r2SCAN+rVV10 gives PdS2 (P21/c) an exfoliation energy (E_exf) of 26.3 meV/Å^2, a layer exfoliation energy (ΔE_exf) of 133 meV per atom, an ionisation energy I of the free-standing layer of 5.75 eV and a monolayer electron affinity of 4.33 eV.
HSE06 hybrid DFT predicts that a N_O center in La3AlO6 (Cmc21) (Wyckoff position 4a (0, 0.45, 0.69)) (remark: further charges may be stable) has a transition level ε(0/-) measured from the VBM of 2.46 eV and a transition level ε(0/-) measured down from the CBM of 3.34 eV.
r2SCAN with HSE06 band edges gives an Al_B center in Cu2AlBS4 (I-4) (Δμ at the growth limit of lowest defect ΔHf) a midgap formation energy of 0.30 eV.
r2SCAN meta-GGA gives the (311) facet of BaLu2O4 (Fd-3m) (half a plane of Lu termination above 2 O) a calculated surface band gap of 1.71 eV.
r2SCAN meta-GGA gives a random alloy of Mg0.25Pd0.75F2 (P42/mnm) a volume per atom of 13.3 Å3/atom.
HSE06 hybrid DFT predicts that Sn on S's site in 2H-SnS2 (P-3m1) (remark: further charges may be stable) has a transition level ε(4+/2+) measured from the VBM of 1.30 eV, a transition level ε(4+/2+) measured down from the CBM of 1.10 eV, a transition level ε(2+/0) measured from the VBM of 1.70 eV, a transition level ε(2+/0) measured down from the CBM of 0.69 eV, a transition level ε(0/2-) measured from the VBM of 2.10 eV and a transition level ε(0/2-) measured down from the CBM of 0.30 eV.
r2SCAN meta-GGA gives a Si_Zr-Si_Zr pair in monoclinic ZrO2 (P21/c) a binding energy Eb for Si_Zr⁰ + Si_Zr⁺ -> (Si_Zr-Si_Zr)⁺ (positive if bound) of 1.05 eV and a binding energy Eb for Si_Zr⁰ + Si_Zr⁰ -> (Si_Zr-Si_Zr)⁰ (positive if bound) of 0.88 eV.
r2SCAN meta-GGA predicts that N on Se's site next to a vacancy of Se in zinc-blende ZnSe (F-43m) has a transition level ε(+/-) measured from the VBM of 1.32 eV.